Calculated properties

F<sub>6</sub>SrZn<sub>2</sub> (C2/m) / HSE06 / volume per atom 14.9 Å³ per atom
Ga<sub>2</sub>Sr<sub>5</sub> (C2/c) / r²SCAN / volume per atom 40.6 Å³ per atom
N<sub>5</sub>Nb<sub>3</sub>Ti<sub>2</sub> (C2/m) / PET-MAD-S 1.6 (machine-learned potential) / volume per atom 10.3 Å³ per atom
AgAl<sub>3</sub>Ni<sub>2</sub> (P4/mmm) / PBEsol / volume per atom 13.1 Å³ per atom
Si<sub>2</sub>Ti<sub>3</sub> (P4/mbm) / PET-OMAD-S (machine-learned potential) / volume per atom 14.8 Å³ per atom
GeNi<sub>6</sub>Si<sub>3</sub>Ti (Amm2) / PBEsol / volume per atom 11.9 Å³ per atom
C<sub>2</sub>Nb<sub>4</sub>SSn (P-6m2) / PBEsol / volume per atom 14.5 Å³ per atom
AgW (Cmme) / SevenNet-0 (machine-learned potential) (remark: doubtful: it relaxed to a cell whose proportions differ from the given one's by over 8%) / volume per atom 16.7 Å³ per atom